Q: What does PET-MAD-S 1.6 (machine-learned potential) give for a two-dimensional (2D) nanosheet of titanium selenide (TiSe₂)?
A: The lowest optical-branch frequency at the BZ center (negative for an imaginary mode) is 54.33 cm⁻¹.